Simulation summary

NiHg4 (Im-3m), at 3 GPa; PBEsol; lowest ω_opt(Γ) (< 0 if imaginary): 32.41 cm⁻¹
delta′-LiAl3, shear strain of +2.25% between the [001] and [110] directions; PBE; mean nearest-neighbor separation: 2.827 Å; min. Al–1NN distance: 2.827 Å; longest center-to-vertex distance in the Al coordination polyhedron: 2.872 Å
TaWC2 (P4/mmm), +1.5% biaxial strain in the (001) plane, other dimensions held; PBE; calculated energy gap: 0.00 eV
HfZr4N5 (I4/m), -1.5% uniaxial strain along [001]; PBE; electronic density of states near the Fermi level (within about 0.2 eV): 0.311 states/eV per atom
Hf4Cr2CN (P-3m1, trigonal); PET-OMat-S (machine-learned potential); lowest ω_opt(Γ) (< 0 if imaginary): 39.54 cm⁻¹
Ba2FeNbO6 (P4/mmm, tetragonal), shear strain of +2.4% between the [100] and [001] directions; PBE; net spin moment: 0.42 μB per atom
CaCdC2O6 (R-3), +0.5% biaxial strain in the (10-10) plane; PBEsol; calculated direct gap Eg,dir: 4.309 eV
ordered Cd0.2Hg0.4Zn0.4Te (Imm2, orthorhombic); Stillinger-Weber (force field) (remark: without LO-TO splitting); highest optical phonon frequency at Γ: 267 cm⁻¹
HfPtS2Se2 (Pm), -3% uniaxial strain along [010], other dimensions held; PBE+D3(BJ); lowest ω_opt(Γ) (< 0 if imaginary): 79.72 cm⁻¹
ordered In0.75Ga0.25Sb (R3m, rhombohedral); MACE-MPA-0 (machine-learned potential); heat of formation: -0.12 eV atom⁻¹
Hf4CN2 (I-4m2, tetragonal); PBEsol; mean atomic volume: 13.3 Å³/atom
ordered Si0.5Sn0.5 (P63mc, hexagonal); MACE-MPA-0 (machine-learned potential); relative energy E_rel (reference: P-3m1 structure): -8.53 meV atom⁻¹
La3AgAu2O6 (C2/m, monoclinic); PBEsol0; calculated direct gap Eg,dir: 4.553 eV
ordered CuGa0.5Al0.5O2 (P-3m1, trigonal), +3% (0001) biaxial strain, out-of-plane dimension fixed; MACE-MPA-0 (machine-learned potential) (remark: without LO-TO splitting); highest optical phonon frequency at Γ: 687 cm⁻¹
ordered Na0.5Li0.5TaO3 (R3, rhombohedral); PBEsol; electron effective mass m*: 2.39 m₀
LuBiSc2O6 (P4/mmm, tetragonal); PBEsol (remark: without LO-TO splitting); highest optical phonon frequency at Γ: 796 cm⁻¹